Simulation summary

PtZr, (001)-oriented film, approximately 8 Å thick / PBEsol / DOS within ~0.2 eV of E$_F$ 0.809 states/eV per atom
rhombohedral In$_2$N$_4$ScY (R3m) / PBEsol / Hill-averaged shear modulus G$_H$ 107.6 GPa / E$_{Hill}$ 269.9 GPa / C$_{11}$ 348.0 GPa / C$_{12}$ 111.9 GPa